Calculated properties

compound & symmetry & system & observed & functional & calculated band gap [eV] \\
\hline
hexagonal Ti3C2Ge & P6_3/mmc & -1.2% equibiaxial strain in (0001) & unstrained Ti3C2Ge (MAX phase, P63/mmc): band gap = 0 eV (a metal, no gap) & PBE & 0.00 \\
orthorhombic Al3B5N8 & Imm2 & external pressure of 4.5 GPa & - & vdW-DF-C09 & 2.22 \\
orthorhombic BaPbSn2O6 & Amm2 & (001) plane strained biaxially by +1%, remaining dimensions unchanged & - & PBEsol & 0.84 \\
trigonal IrNi3Cu2Al4 & P3m1 & - & - & PBE & 0.00 \\
Sc3InN4 & C2/c & - & - & PBEsol & 1.00 \\
monoclinic Ag2PbO2 & C2/c & - & - & HSE06 & 2.26 \\
HfZrO4 & P4/mmm & - & - & revPBE & 3.40 \\
hexagonal CaBPF10 & P-62m & - & - & PBE0@PBE & 10.57 \\